DFT results

4H-SiC in P63mc, C_i-Cl_C associate, C(h) site, total magnetization 0 μ_B (q = +1) and 1 μ_B (q = 0), metastable structure at q = +1; HISS (remark: it has rearranged away from the named sites); mass-weighted displacement ΔQ between the charge states (+1/0) 1.04 amu^½ Å; largest displacement of an atom between the charge states (+1/0) 0.14 Å